Calculations on Zr4C3Si (No. 194) with PET-MAD-S 1.6 (machine-learned potential) yield a lowest zone-centre optic mode frequency (negative when imaginary) of 51.21 cm⁻¹.

Calculations on In2AlAs3 (I-4m2) (-3.6% biaxial strain in the (110) plane, other dimensions held) with DFT-PBE yield a lowest zone-centre optic mode frequency (negative when imaginary) of 43.30 cm⁻¹.

Calculations on BaEuRu4Al6 (P6/mmm) with MACE-MPA-0 (machine-learned potential) (remark: doubtful: it relaxed to a cell whose proportions differ from the given one's by over 8%) yield a lowest zone-centre optic mode frequency (negative when imaginary) of -89.98 cm⁻¹.

Calculations on Cu2FI (No. 156) with DFT-PBEsol yield a lowest zone-centre optic mode frequency (negative when imaginary) of -112.2 cm⁻¹.

Calculations on InTaS2Se2 (No. 6) with PBE+D3(BJ) yield a lowest zone-centre optic mode frequency (negative when imaginary) of -111.8 cm⁻¹.

With PBE+D3(BJ), we obtain for zincblende GaAs (No. 216) (under biaxial strain of +3% in the (001) plane) a lowest zone-centre optic mode frequency (negative when imaginary) of 264.0 cm⁻¹.

Calculations on YAuO2 (No. 194) (under biaxial strain of -1.5% in the (0001) plane) with DFT-PBE yield a lowest zone-centre optic mode frequency (negative when imaginary) of 31.02 cm⁻¹, an orientationally averaged electronic relative permittivity εr,∞ of 5.540 and a long-wavelength index of refraction (isotropic average) of 2.354.

With DFT-PBEsol, we obtain for Sc3AlN4 (No. 215) (+1.5% strain applied along the [110] axis) a lowest zone-centre optic mode frequency (negative when imaginary) of 217.2 cm⁻¹.

With DFT-PBEsol, we obtain for CdZnO2 (No. 115) (-0.75% strain applied along the [100] axis) a lowest zone-centre optic mode frequency (negative when imaginary) of 91.33 cm⁻¹.

With PET-OMAD-S (machine-learned potential), we obtain for Ti4InAlC2 (No. 187) a lowest zone-centre optic mode frequency (negative when imaginary) of 75.37 cm⁻¹.

Calculations on AgAu2 (No. 71) with DFT (LDA) yield a lowest zone-centre optic mode frequency (negative when imaginary) of 74.98 cm⁻¹.

Calculations on In2AsP (No. 115) with DFT-PBEsol yield a lowest zone-centre optic mode frequency (negative when imaginary) of 55.83 cm⁻¹.